Task: estimate the HSE06@PBE result for a neutral Se vacancy (site 3 of 4) in WMo3S4Se4 (P3m1) (36-atom cell).
Answer: computed largest spacing between adjacent energy levels near the Fermi level 0.981 eV and computed HOMO-LUMO gap 0.981 eV